First-principles data

Cs3Tl4Fe2F11 in I4/mmm; r²SCAN+U; formation energy from the elements: -2.4 eV/atom